Computed values

We ran DFT-r2SCAN on ZrTaAl in No. 74 and found that its electron-phonon coupling parameter is 0.736 and its 300 K electron mean free path is 2.382 nm.
We ran DFT-HSE06 on CdHfZn in No. 107 and found that its incompressibility is 87 GPa.
When HfAgZnIn in No. 99 is calculated with DFT-HSE06, the incompressibility is 95 GPa.
When Mg2Hg4Se5S in No. 8 (+0.75% equibiaxial strain in (100)) is calculated with DFT-PBEsol, the energy difference ΔE with respect to the unstrained lattice is 0.630 meV/atom and the average in-plane stress (tensile positive) is 0.497 GPa.